Simulation summary

Task: estimate the MACE-MPA-0 (machine-learned potential) result for the (11-20) surface of LiBaP (P63/mmc) (9.0 Å film).
Answer: surface energy 0.69 J/m2

Q: What does PBEsol give for the Cᵢ⁰ defect in hexagonal Ba₂PtCuSb₂ (No. 187) (24 atoms per supercell)?
A: The density of states within about 0.4 eV of the Fermi level is 0.354 states/eV per atom.

Task: estimate the PBEsol result for the rhombohedral HfTiNi₂Si₂ (112̄0) surface (No. 160) (film thickness 6.0 Å).
Answer: surface energy 2.56 J/m2

Task: estimate the PET-OMat-S (machine-learned potential) result for the tetragonal Sc₅Ru₄Au (101) surface (No. 123) (film thickness 9.4 Å).
Answer: surface energy 1.89 J/m2

Q: What does HISS give for the (100) surface of Pt5Ge2 (C2/c) (10.7 Å film)?
A: The density of states within about 0.2 eV of the Fermi level is 0.286 states/eV per atom.

Q: What does rSCAN give for Bi substituting for Sb in Ga4P3Sb (Amm2) (1 in 4) (remark: doubtful: it includes the strain energy of another functional's geometry)?
A: The substitution energy is 0.81 eV.

Q: What does PBEsol give for cubic Co₃PtAl₄ (No. 229)?
A: The volume is 12.1 Å³/atom.

Q: What does PBEsol give for orthorhombic Al₅AsSe₄ (No. 71)?
A: The formation energy is -0.46 eV/atom.

Q: What does BEEF-vdW give for the tetragonal Au₂AgZn (110) surface (No. 123) (film thickness 10.4 Å) (remark: doubtful)?
A: The density of states within about 0.2 eV of the Fermi level is 0.222 states/eV per atom.

Task: estimate the WC result for the tetragonal K₄InBr₅ (001) surface (No. 87) (film thickness 13.1 Å).
Answer: ionization potential 5.08 eV

Q: What does vdW-DF-C09 give for the orthorhombic V₃Cu (010) surface (No. 65) (film thickness 9.7 Å) (remark: doubtful: it includes the strain energy of another functional's geometry)?
A: The surface energy is 2.86 J/m2.

Task: estimate the HISS result for the v_As⁰ defect in tetragonal B₄P₂AsSb (No. 115) (32 atoms per supercell) (remark: doubtful: the moment doesn't fit the electron count, so bands are partly filled on this k-mesh).
Answer: theoretical gap between filled and empty levels 0.000 eV, net spin moment of the cell 1.5 μB and largest spin moment on one atom 0.160 μB

Q: What does r2SCAN give for the N_O defect (3-fold site) in monoclinic AgPd₂AuO₄ (No. 10) (substitution level 1/12)?
A: The substitution energy is 2.94 eV.

Task: estimate the HSE06 result for monoclinic Sr₃CaGe₂S₈ (No. 5).
Answer: formation energy -1.50 eV/atom

In experiments on HfO2 (phase not stated), the band gap is 5.6 eV (approximate, gate dielectric).
Task: estimate the HSE06 result for the Au_Hf defect in cotunnite hafnium dioxide (No. 62) (substitution level 1/8) (remark: doubtful: the cell isn't fully relaxed).
Answer: theoretical widest gap near the Fermi level 2.158 eV, theoretical gap between filled and empty levels 1.697 eV, net spin moment of the cell 1 μB and largest spin moment on one atom 0.350 μB

Task: estimate the HSE06 result for the (0001) surface plane of rhombohedral Mg₃Bi₂ (trimagnesium dibismuthide) (No. 167) (film thickness 14.3 Å).
Answer: electron affinity 4.54 eV

Q: What does r2SCAN give for the trigonal SrRuNiO₆ (112̄0) surface (No. 149) (film thickness 5.0 Å)?
A: The electron affinity is 5.73 eV.

Q: What does r2SCAN give for monoclinic Co₂Pt₄Ni₃ (No. 12)?
A: The formation energy is -0.09 eV/atom.

Task: estimate the HSE06 result for the Co_Rh defect (5-fold site) in hexagonal HfRh₆Si₄ (No. 187) (substitution level 1/18).
Answer: density of states within about 0.4 eV of the Fermi level 0.273 states/eV per atom

Q: What does HSE06 give for the (110) surface of FePt2 (I4/mmm) (9.6 Å film)?
A: The theoretical band gap is 0.00 eV.

Task: estimate the LDA result for trigonal InAl₃As₃Sb (No. 156).
Answer: hole mass (harmonic mean over directions) 0.160 m_e

Task: estimate the HSE06 result for Al substituting for Ga in AgGaSe2 (P-4m2) (1 in 8) (remark: doubtful: it includes the strain energy of another functional's geometry).
Answer: substitution energy -0.75 eV

Q: What does r2SCAN give for Mg substituting for In in ZrZnInAl (Pmmm) (1 in 8) (remark: doubtful)?
A: The substitution energy is 0.03 eV.

Task: estimate the PBEsol result for the tetragonal CaAuBi₂ (100) surface (No. 139) (film thickness 11.7 Å).
Answer: density of states within about 0.2 eV of the Fermi level 0.482 states/eV per atom

Task: estimate the PBEsol result for the v_Al⁰ defect in rhombohedral Ag₆Al (No. 148) (28 atoms per supercell).
Answer: density of states within about 0.4 eV of the Fermi level 0.288 states/eV per atom

Q: What does PBEsol give for a (110)-cut slab of Ru₃Ir₂NiAl₂ (film thickness ~8 Å, plane indexed on the ordered lattice, Cu replacing the outermost Al atoms)?
A: The work function is 5.09 eV.

Q: What does BLYP give for the hexagonal Sc₃Pd₂Al₃Si (101̄0) surface (No. 189) (film thickness 6.1 Å)?
A: The theoretical band gap is 0.00 eV.

Task: estimate the optB88-vdW result for the As_P defect in trigonal La₃Rh₉P₂ (No. 164) (substitution level 1/4).
Answer: density of states within about 0.4 eV of the Fermi level 0.631 states/eV per atom

Q: What does r2SCAN give for rhombohedral BaAgZn₂ (No. 166)?
A: The formation energy is -0.21 eV/atom.

Task: estimate the GLLB-SC result for GaB3N3P (P3m1).
Answer: hole mass (harmonic mean over directions) 0.353 m_e

Task: estimate the r2SCAN+D4 result for the rhombohedral HgZnO₂ (112̄0) surface (No. 166) (film thickness 4.8 Å).
Answer: ionization potential 5.70 eV

Q: What does PET-OMat-S (machine-learned potential) give for the monoclinic ZrTiN (010) surface (No. 12) (film thickness 9.5 Å)?
A: The surface energy is 2.02 J/m2.